compound; symmetry; theory; result
LaNiPt3Ga6; P-6m2; DFT (r2SCAN); "elastic constant C33 183.7 GPa; elastic constant C44 60.62 GPa; Poisson's ratio (Hill average) 0.343; longitudinal speed of sound in a polycrystal 4.332 km/s; transverse speed of sound in a polycrystal 2.119 km/s; elastic Debye temperature 277.6 K"
Bi2GaZr6; P-62m; DFT (PBEsol); "elastic constant C33 148.6 GPa; elastic constant C44 65.09 GPa; highest zone-centre vibration of the computed cell 270.3 cm⁻¹; Poisson's ratio (Hill average) 0.290; longitudinal speed of sound in a polycrystal 4.634 km/s; transverse speed of sound in a polycrystal 2.521 km/s"
YLaP2; R-3m; DFT (PBEsol); "elastic constant C33 136.1 GPa; elastic constant C44 69.47 GPa; Poisson's ratio (Hill average) 0.243; longitudinal speed of sound in a polycrystal 5.567 km/s; transverse speed of sound in a polycrystal 3.245 km/s; elastic Debye temperature 370.1 K"
YHI2; R3m; r²SCAN+D3(BJ); "elastic constant C33 30.04 GPa; elastic constant C44 6.65 GPa; Poisson's ratio (Hill average) 0.242"
ZnCaSr4; P4/mmm; DFT (r2SCAN); "elastic constant C33 23.98 GPa; elastic constant C44 10.64 GPa; Poisson's ratio (Hill average) 0.268; longitudinal speed of sound in a polycrystal 3.101 km/s; transverse speed of sound in a polycrystal 1.746 km/s; elastic Debye temperature 163.2 K"
GaNiTi4N2; P-6m2; DFT (PBEsol); "elastic constant C33 320.5 GPa; elastic constant C44 80.07 GPa; Poisson's ratio (Hill average) 0.287; longitudinal speed of sound in a polycrystal 7.155 km/s; transverse speed of sound in a polycrystal 3.914 km/s; elastic Debye temperature 565.8 K"
GaPt8; I4/mmm; DFT (PBEsol); "elastic constant C33 331.1 GPa; elastic constant C44 90.29 GPa; Poisson's ratio (Hill average) 0.380; longitudinal speed of sound in a polycrystal 4.255 km/s; transverse speed of sound in a polycrystal 1.872 km/s; elastic Debye temperature 255.8 K"
Mg2La3Ag; P4/mmm; DFT (PBEsol); "elastic constant C33 47.53 GPa; elastic constant C44 30.09 GPa; Poisson's ratio (Hill average) 0.310"